Simulation summary

| compound | symmetry | method | result |
|---|---|---|---|
| La₂Ni₂S | No. 166 | r2SCAN | bulk modulus B 83 GPa |
| magnesium telluride | No. 194 | r²SCAN+rVV10 | average surface energy γ_avg of the Wulff particle 0.57 J/m2; formation energy of a 5-nanometer particle -0.886 eV per atom |
| Pb₂SiO₅ (100) surface | No. 15 | r2SCAN | VBM depth below vacuum 6.5 eV |
| NiHf₂S₄ | No. 2 | r2SCAN | rigidity modulus 47 GPa; E 118 GPa |